First-principles data

SiF4 (C2/c) was studied in r2SCAN+D3(BJ), where its mean distance between the silicon site and the 4 closest atoms equals 1.561 Å.
Within HSE06, Li4 O1 S5 Si2 (Cm) is found to have a mean distance between the silicon site and the 4 closest atoms of 2.046 Å.
K4Au4SnSi (C2) was studied in r2SCAN, where its mean distance between the silicon site and the 4 closest atoms equals 2.490 Å.
Within r2SCAN, Al2 N4 Si1 Zn1 (Pm) is found to have a mean distance between the silicon site and the 4 closest atoms of 1.776 Å.
Ag2 S3 Si1 (Cc) was studied in r2SCAN, where its mean distance between the silicon site and the 4 closest atoms equals 2.150 Å.